First-principles data

* tetragonal ZrO2, platinum interstitial defect (Pt_i): r²SCAN with HSE06 band edges (remark: a further charge may be stable; a lower state may be missing) highest stable charge 5 e, lowest stable charge 0.00 e
* ferroelectric LiNbO3 in R3c, interstitial Cl: r²SCAN with HSE06 band edges (remark: a lower state may be missing; the guest may have taken a host atom's site; a further charge may be stable) highest stable charge 3 e
* zinc-blende CdS, boron on the cadmium site (B_Cd): r²SCAN with HSE06 band edges (remark: a further charge may be stable; this method missed its lab check) highest stable charge 1 e, lowest stable charge 0.00 e
* 4H-SiC, yttrium on the silicon site (Y_Si), at the 2a Wyckoff position with 4 C nearest neighbours, average distance 1.88 Å: HSE06 (remark: not checked against measurements) highest stable charge 1 e, lowest stable charge -1 e
* bixbyite In2O3 in Ia-3, #206, carbon on the indium site (C_In), 24d site, 6-fold O coordination, mean distance 2.19 Å: HSE06 (remark: this method missed its lab check) highest stable charge 1 e, lowest stable charge 0.00 e
* ZrHfO4 in Cmmm, #65, bismuth on the zirconium site (Bi_Zr): HSE06 (remark: this method missed its lab check) highest stable charge 1 e, lowest stable charge -1 e
* B-Ta2O5, erbium on the tantalum site (Er_Ta): HSE06 (remark: a further charge may be stable) highest stable charge 0.00 e, lowest stable charge -2 e
* gamma-InSe, aluminum interstitial defect (Al_i): HSE06 (remark: a lower state may be missing; a further charge may be stable; a charge may not be stable; the guest may have taken a host atom's site; this method missed its lab check) highest stable charge 1 e
* rhombohedral MoS2, arsenic on the sulfur site (As_S), at the 3a Wyckoff position with 3 Mo nearest neighbours, average distance 2.40 Å: HSE06 (remark: not checked against measurements) highest stable charge 0.00 e, lowest stable charge -1 e
* romarchite (SnO), nitrogen on the oxygen site (N_O): DD-RSH-CAM (remark: this method missed its lab check) highest stable charge 0.00 e, lowest stable charge -1 e
* zinc-blende InP in F-43m, S on P's site: HSE06 (remark: this method missed its lab check) highest stable charge 1 e, lowest stable charge 0.00 e
* 2H-MoSe2 in P63/mmc, Ga on Mo's site: r²SCAN+rVV10 with HSE06 band edges (remark: this method missed its lab check) highest stable charge 0.00 e
* FeSi-type RuSi in P213, F on Si's site: HSE06 (remark: a further charge may be stable; this method missed its lab check) highest stable charge 1 e, lowest stable charge -1 e
* ZrSiO4 in I41/amd, Gd on Si's site: DD-RSH-CAM (remark: the carriers may be the host's own; a charge may not be stable; this method missed its lab check) highest stable charge 3 e
* alpha-Al2O3 in R-3c, interstitial Mo: r²SCAN with HSE06 band edges (remark: a lower state may be missing; a further charge may be stable; the carriers may be the host's own; a charge may not be stable) highest stable charge 6 e
* GaN, silicon on the gallium site (Si_Ga): r²SCAN with HSE06 band edges (remark: a further charge may be stable; this method missed its lab check) highest stable charge 1 e, lowest stable charge 0.00 e
* ferroelectric orthorhombic HfO2, erbium on the hafnium site (Er_Hf): DD-RSH-CAM (remark: a further charge may be stable; this method missed its lab check) highest stable charge 1 e, lowest stable charge -1 e
* CuAu-ordered GaAlAs2 in P-4m2, Mn on Ga's site, an ordered alloy: HSE06 (remark: this method missed its lab check) highest stable charge 0.00 e, lowest stable charge -1 e
* ZnTe, ruthenium interstitial defect (Ru_i): HSE06 (remark: a lower state may be missing; a charge may not be stable; a further charge may be stable; this method missed its lab check) highest stable charge 2 e, lowest stable charge -2 e
* 2H-MoTe2 in P63/mmc, #194, silicon interstitial defect (Si_i): r²SCAN+rVV10 with HSE06 band edges (remark: a lower state may be missing; a charge may not be stable) highest stable charge 1 e, lowest stable charge 0.00 e
* monoclinic As2Se3 in P21/c, #14, ruthenium interstitial defect (Ru_i): r²SCAN+rVV10 with HSE06 band edges (remark: a lower state may be missing) highest stable charge 2 e, lowest stable charge -2 e
* In4AsP3 in P-43m, #215, copper interstitial defect (Cu_i), atomically ordered alloy: DD-RSH-CAM (remark: a lower state may be missing; this method missed its lab check) highest stable charge 1 e, lowest stable charge 0.00 e
* beta-Ga2O3, fluorine interstitial defect (F_i): r²SCAN with HSE06 band edges (remark: a lower state may be missing; the guest may have taken a host atom's site; a charge may not be stable; the carriers may be the host's own) highest stable charge 3 e
* GaP, aluminum interstitial defect (Al_i): DD-RSH-CAM (remark: a lower state may be missing; a further charge may be stable; this method missed its lab check) highest stable charge 3 e, lowest stable charge -1 e
* alpha-Si3N4 in P31c, Ta on Si's site, on the 6c site with 4 N neighbours at a mean 1.74 Å: r²SCAN with HSE06 band edges (remark: a further charge may be stable; this method missed its lab check) highest stable charge 1 e
* 2H-WSe2, phosphorus on the tungsten site (P_W): HSE06 (remark: this method missed its lab check) highest stable charge 0.00 e, lowest stable charge -1 e
* B-Nb2O5 in C2/c, #15, sulfur on the oxygen site (S_O), site 8f (2 × Nb, mean bond length 1.94 Å): r²SCAN with HSE06 band edges (remark: a further charge may be stable) highest stable charge 6 e, lowest stable charge 0.00 e
* AlAs, silver on the aluminum site (Ag_Al): r²SCAN with HSE06 band edges highest stable charge 0.00 e, lowest stable charge -2 e
* Al5Y3O12 garnet, tungsten interstitial defect (W_i): HSE06 (remark: a lower state may be missing; a further charge may be stable; this method missed its lab check) highest stable charge 6 e, lowest stable charge 0.00 e
* h-BN in P63/mmc, #194, nickel on the boron site (Ni_B): DD-RSH-CAM (remark: a charge may not be stable; this method missed its lab check) highest stable charge 2 e, lowest stable charge -2 e
* rhombohedral Bi2Te3 in R-3m, #166, copper interstitial defect (Cu_i): DD-RSH-CAM (remark: a lower state may be missing; this method missed its lab check) highest stable charge 1 e, lowest stable charge 0.00 e
* zinc-blende GaSb in F-43m, Ru on Ga's site: HSE06 highest stable charge 1 e, lowest stable charge -1 e